First-principles data

We ran DFT-r2SCAN on the 193Ir Mössbauer spectrum of AgCoIrO6 (P-31c) and found that its Ir isomer shift relative to Ir metal is 1.13 mm/s.
When the 193Ir Mössbauer parameters of ZrIrZnAl (F-43m, cubic) is calculated with DFT-r2SCAN, the Ir isomer shift relative to Ir metal is 1.03 mm/s and the QS(Ir) is 0.00 mm/s.
When the 193Ir Mössbauer parameters of Ca2Ir3Sn (R-3m, rhombohedral) is calculated with DFT-r2SCAN, the Ir isomer shift relative to Ir metal is 0.28 mm/s.
When the 193Ir Mössbauer parameters of La2RhIrGa (P4/nmm, tetragonal) is calculated with DFT-r2SCAN, the Ir isomer shift relative to Ir metal is 3.48 mm/s.
When the 193Ir Mössbauer parameters of RhIr(BO3)2 (R-3, rhombohedral) is calculated with DFT-r2SCAN, the Ir isomer shift relative to Ir metal is -2.35 mm/s.
When the 193Ir Mössbauer parameters of Ba2RhIrSi2 (P-4m2, tetragonal) is calculated with r²SCAN+rVV10, the Ir isomer shift relative to Ir metal is 0.23 mm/s.
We ran DFT-r2SCAN on the 193Ir Mössbauer parameters of Ni2IrPt (P4/mmm, tetragonal) and found that its Ir isomer shift relative to Ir metal is 0.59 mm/s.
We ran DFT-r2SCAN on the 193Ir Mössbauer parameters of IrPd2Zn3Ga3 (P-62m, hexagonal) and found that its Ir isomer shift relative to Ir metal is -0.13 mm/s.
When the 193Ir Mössbauer parameters of YSc2Ir (Cmcm, orthorhombic) is calculated with DFT-r2SCAN, the Ir isomer shift relative to Ir metal is 2.63 mm/s.
We ran DFT-r2SCAN on the 193Ir Mössbauer parameters of Ca2TiIrO6 (P2_1/c, monoclinic) and found that its Ir isomer shift relative to Ir metal is -1.05 mm/s.
When the 193Ir Mössbauer parameters of Ti11Ir4Ga9 (Cmmm, orthorhombic) is calculated with DFT-r2SCAN, the Ir isomer shift relative to Ir metal is 1.70 mm/s.
We ran r²SCAN+rVV10 on the 193Ir Mössbauer parameters of Ba4IrI2Br (P2/m, monoclinic) and found that its Ir isomer shift relative to Ir metal is 2.94 mm/s.
We ran DFT-r2SCAN on the 193Ir Mössbauer parameters of NiIrSn2 (Pmma, orthorhombic) and found that its Ir isomer shift relative to Ir metal is -0.10 mm/s.
We ran DFT-r2SCAN on the 193Ir Mössbauer parameters of CoNiRhIr (R3m, rhombohedral) and found that its Ir isomer shift relative to Ir metal is 0.68 mm/s.
When the 193Ir Mössbauer parameters of Y2FeIrO7 (Imma, orthorhombic) is calculated with DFT-r2SCAN, the Ir isomer shift relative to Ir metal is -0.11 mm/s.
When the 193Ir Mössbauer parameters of Ba6IrAg3 (P2_1/c, monoclinic) is calculated with DFT-r2SCAN, the Ir isomer shift relative to Ir metal is 3.28 mm/s.
When the 193Ir Mössbauer parameters of Zr5Ni2Ir (I4/mcm, tetragonal) is calculated with DFT-r2SCAN, the Ir isomer shift relative to Ir metal is 2.65 mm/s.
We ran r²SCAN+rVV10 on the 193Ir Mössbauer parameters of Na2TlIrCl8 (P2/m, monoclinic) and found that its Ir isomer shift relative to Ir metal is -1.83 mm/s.
We ran DFT-r2SCAN on the 193Ir Mössbauer spectrum of Sr2Ir(OH)8 (P21/c) and found that its Ir isomer shift relative to Ir metal is -1.08 mm/s.
When the 193Ir Mössbauer spectrum of Mg3NiIr2 (Cmmm) is calculated with DFT-r2SCAN, the Ir isomer shift relative to Ir metal is -0.14 mm/s.
We ran r²SCAN+rVV10 on the 193Ir Mössbauer parameters of Ba2Ir2GeSi (P4mm, tetragonal) and found that its Ir isomer shift relative to Ir metal is -0.21 mm/s.
We ran DFT-r2SCAN on the 193Ir Mössbauer spectrum of IrPdPt (C2/m) and found that its Ir isomer shift relative to Ir metal is -0.20 mm/s.
We ran DFT-r2SCAN on the 193Ir Mössbauer parameters of NiRh6Ir (C2/m, monoclinic) and found that its Ir isomer shift relative to Ir metal is 0.79 mm/s.
When the 193Ir Mössbauer spectrum of Sc3Ir2Cu (P4/mmm) is calculated with DFT-r2SCAN, the Ir isomer shift relative to Ir metal is 1.33 mm/s.